Simulation summary

[CHGNet 0.3.0 (machine-learned potential)] LiGaSeS (space group #24), ε_biax = +0.75% in the (001) plane: volume = 22.4 Å³ per atom
[r2SCAN] Ga3Al2AsSb4 (space group #44): unit-cell parameter a = 4.283 Å, lattice constant b = 4.288 Å, lattice parameter c = 30.23 Å, density = 4.934 g/cm^3, nearest-neighbor distance averaged over all atoms = 2.609 Å